Calculated properties

crystal & space group & case & theory & result \\
\hline
YSiHBrF3 & Cmcm & - & r2SCAN & calculated E_P at the smallest direct gap 5.40 eV \\
Sc3TaN4 & P3m1 & - & r2SCAN & mass density 6.95 g/cc; cohesive energy 6.84 eV/atom; total DOS at the Fermi energy 0.102 per eV per atom \\
MgSr2TeO6(11-2) slab & C2/m & - & r2SCAN & ionization potential (IP) 6.25 eV \\
NbO2(001) slab & I41/amd & - & r2SCAN & workfunction 3.32 eV \\
Hf2Ge3 & Pmmn & (112) surface & r2SCAN+rVV10 & workfunction 4.36 eV \\
RuBr2 & P-3m1 & carriers: holes & a model fitted to full electron-phonon transport (PBEsol, on bands fitted to HSE06's, with spin-orbit coupling) & peak directionally averaged thermoelectric power factor for holes, predicted by a model fit to full matrix elements 37 μW/(cm K²) \\
Pd2Ba3S & Cmmm & - & r2SCAN & shear modulus 17 GPa; elastic modulus 45 GPa \\
CoMg2B6 & Pmma & - & PBEsol & volume per atom 8.6 Å³ per atom \\